Calculated properties

GFN1-xTB (tight binding) predicts that W3MoSe8 (Pmm2) (+1.5% equibiaxial strain in (010)) (remark: doubtful) has a mean electron effective mass of 0.97 m_e.

DFT-LDA predicts that In3Ga2P3As2 (Imm2) (-0.75% equibiaxial strain in (010)) has a mean electron effective mass of 0.04 m_e.